Task: estimate the r2SCAN result for Ba2Zn4Ge3Si (P-4m2).
Answer: interband ε2 (0.5 eV) 45, interband ε2 (0.75 eV) 22, interband ε2 (1 eV) 13, interband ε2 (1.25 eV) 7.5, interband ε2 (1.5 eV) 8.2 and interband ε2 (2 eV) 19

Q: What does r2SCAN give for Hf4Rh7Si6 (Im-3m)?
A: The interband ε2 (3 eV) is 18 and the interband ε2 (5 eV) is 13.

Task: estimate the r2SCAN result for SrIrIn4 (Cmcm).
Answer: interband ε2 (0.5 eV) 97, interband ε2 (0.75 eV) 59, interband ε2 (1 eV) 41, interband ε2 (1.25 eV) 29, interband ε2 (1.5 eV) 24 and interband ε2 (2 eV) 19

Task: estimate the r2SCAN result for Ta9Nb2 (C2/m).
Answer: interband ε2 (3 eV) 16 and interband ε2 (5 eV) 17

Task: estimate the r2SCAN result for Ca3Ir4Sn4 (I-43m).
Answer: interband ε2 (0.5 eV) 70, interband ε2 (0.75 eV) 22, interband ε2 (1 eV) 10, interband ε2 (1.25 eV) 26, interband ε2 (1.5 eV) 13 and interband ε2 (2 eV) 11

Q: What does r2SCAN give for ZrNi4Ge2 (P42/mnm)?
A: The interband ε2 (0.5 eV) is 112, the interband ε2 (0.75 eV) is 60, the interband ε2 (1 eV) is 33, the interband ε2 (1.25 eV) is 37, the interband ε2 (1.5 eV) is 27 and the interband ε2 (2 eV) is 15.

Task: estimate the r2SCAN result for Ta2CuAu (P4mm).
Answer: interband ε2 (3 eV) 15 and interband ε2 (5 eV) 12

Q: What does r2SCAN give for NiCu4Zn4 (I4/mmm)?
A: The interband ε2 (3 eV) is 9.8 and the interband ε2 (5 eV) is 6.3.

Task: estimate the r2SCAN result for FeRhIr (P3m1).
Answer: interband ε2 (3 eV) 18 and interband ε2 (5 eV) 6.1

Task: estimate the r2SCAN result for BaNi2In5 (Immm).
Answer: interband ε2 (3 eV) 15 and interband ε2 (5 eV) 6.4

Q: What does r2SCAN give for SrMoNiP2 (I-4m2)?
A: The interband ε2 (3 eV) is 9.1 and the interband ε2 (5 eV) is 6.3.

Task: estimate the r2SCAN result for Rh2IrZn9 (P-1).
Answer: interband ε2 (3 eV) 13 and interband ε2 (5 eV) 9.2

Q: What does r2SCAN give for Sr2NiAgAs2 (P-6m2)?
A: The interband ε2 (0.5 eV) is 17, the interband ε2 (0.75 eV) is 17, the interband ε2 (1 eV) is 3.8, the interband ε2 (1.25 eV) is 3.2, the interband ε2 (1.5 eV) is 4.8 and the interband ε2 (2 eV) is 7.1.

Q: What does r2SCAN give for Ca2YPt4Ge3 (P-4m2)?
A: The interband ε2 (3 eV) is 12 and the interband ε2 (5 eV) is 7.0.

Q: What does r2SCAN give for Sc2ZrO (Cmmm)?
A: The interband ε2 (3 eV) is 11 and the interband ε2 (5 eV) is 5.8.

Q: What does r2SCAN give for Mg2TcGa3 (R-3m)?
A: The interband ε2 (3 eV) is 20 and the interband ε2 (5 eV) is 12.